DFT results

Within DFT (PBEsol), a (010)-oriented surface of VMoH [Cm, no. 8] (d_slab = 4.7 Å) (remark: doubtful: it includes the strain energy of another functional's geometry) is found to have a specific surface energy of 2.94 J/m2.